Calculated properties

crystal & space group & system & method & remark & result \\
\hline
Zr$_{3}$CP & Cmcm, No. 63 & - & PET-MAD-S 1.6 (machine-learned potential) & - & formation enthalpy -1.21 eV atom⁻¹ \\
niobium disulfide & P$\bar{6}$m2, No. 187 & 2D slab, 2 layers & HSE06+D3(BJ) & - & E$_{vac}$ − E$_{F}$ 6.35 eV \\
Au$_{7}$AgIn$_{6}$Sn$_{2}$ & Pmm2, No. 25 & - & r2SCAN & - & density of electronic states g(E) within roughly 0.4 eV on either side of the Fermi level 0.314 states/eV per atom \\
MgLa$_{2}$O$_{4}$ & Cmce, No. 64 & (110) surface, 10.0 Å film & LAK & - & conduction band minimum below the vacuum level 1.52 eV \\
AgCd$_{2}$InSe$_{4}$ & I$\bar{4}$2m, No. 121 & - & revPBE0 & - & computed widest gap in the density of states around E$_{F}$ 1.874 eV; computed occupied-unoccupied gap 1.874 eV \\
Ti$_{2}$Ta$_{2}$Zn & Fmmm, No. 69 & (100) surface, 3.5 Å film & r2SCAN & doubtful & density of electronic states g(E) within roughly 0.2 eV on either side of the Fermi level 1.279 states/eV per atom \\
Sc$_{3}$AsTe$_{2}$ & C2/c, No. 15 & - & r2SCAN-L & doubtful: it includes the strain energy of another functional's geometry & formation enthalpy -1.34 eV atom⁻¹ \\
Ni$_{2}$CuIn & I4/mmm, No. 139 & - & PBEsol+DMFT & - & largest persistent d-electron local moment in the paramagnet 0.052 μ_B; maximum equal-time d-shell moment 0.962 μ_B; m*/m$_{band}$ 1.348 \\
Sr$_{2}$MgZn$_{4}$Si$_{3}$ & P$\bar{4}$m2, No. 115 & neutral missing strontium atom ($\mathrm{v_{Sr}}$), 30-atom cell & r2SCAN & - & mean outward displacement of first-shell atoms from the defect site -0.039 angstrom; maximum host-atom displacement 0.095 angstrom \\
MnPd$_{2}$Pt$_{2}$Zn$_{3}$ & Pmmm, No. 47 & - & PBEsol & - & ΔH$_{mix}$ relative to MnPd$_{4}$Zn$_{3}$ (Pmmm) and MnPt$_{4}$Zn$_{3}$ (Pmmm) -2.817 meV atom⁻¹; polycrystalline Poisson's ratio ν (Hill average) 0.328; polycrystalline longitudinal sound velocity 4.668 km/s; polycrystalline transverse sound velocity 2.363 km/s; Debye characteristic temperature from elastic data 327.5 K \\
ScTi4In5 & P4/mmm & (101) surface, 11.9 Å film & r2SCAN & doubtful & E$_{vac}$ − E$_{F}$ 3.81 eV \\
In2AlBSb4 & Cm & - & PBEsol & - & atomic volume 28.6 Å3/atom \\
Ce$_{2}$Ni$_{2}$Sn & Immm, No. 71 & - & PBEsol & - & total magnetic moment per atom 0.11 μB per atom \\
Sn$_{3}$GeSi$_{9}$C & Cm, No. 8 & - & HSE06 & - & atomic volume 21.0 Å3/atom \\
Ba$_{2}$Y$_{2}$Ge$_{2}$O & I4/mmm, No. 139 & (100) surface, 11.6 Å film & PBEsol & - & surface energy per unit area 1.03 J m-2 \\
CoPt9Pd2 & P4/mmm & Ru substituting for Co, 1 in 4 & r2SCAN+rVV10 & not the ground state; doubtful & net spin magnetic moment per cell 16.32 μ_B \\
Ni$_{4}$ZnAl$_{3}$ & P4/mmm, No. 123 & (110) surface, 10.1 Å film & HSE06 & - & computed band gap E$_{g}$ 0.00 eV \\
SrCaZn$_{2}$Si$_{2}$ & P$\bar{3}$m1, No. 164 & neutral missing strontium atom ($\mathrm{v_{Sr}}$), 24-atom cell, from the pure elements & HSE06 & doubtful: it includes the strain energy of another functional's geometry & formation energy E$_{f}$ 3.61 eV \\
AgCuF$_{6}$ & R$\bar{3}$, No. 148 & (10$\bar{1}$0) surface, 6.1 Å film & PBEsol & - & total magnetic moment per atom 0.11 μB per atom \\
MgCuSi & P31m & neutral Cu-on-Si antisite (next to 6 Cu and 3 Mg), 27-atom cell & PBEsol & - & density of electronic states g(E) within roughly 0.4 eV on either side of the Fermi level 0.357 states/eV per atom \\
Cd$_{2}$STe & R3m, No. 160 & neutral cadmium-on-tellurium antisite ($\mathrm{Cd_{Te}}$) (site 2 of 4), 48-atom cell & LDA & doubtful & net spin magnetic moment per cell 0.000 μ_B \\
BaAl$_{2}$Ga$_{2}$O$_{7}$ & P6$_{3}$/m, No. 176 & - & HSE06 & - & bulk modulus B$_{0}$ 160 GPa \\
Ca4PdIn & C2/c & (001) surface, 8.4 Å film & SOGGA & - & density of electronic states g(E) within roughly 0.2 eV on either side of the Fermi level 0.699 states/eV per atom \\
VNi$_{2}$Ge & - & (010) thin film, about 8 Å thick (on the ordered crystal's own axes), with Pd for the outermost Ni & PBEsol & - & E$_{vac}$ − E$_{F}$ 4.72 eV \\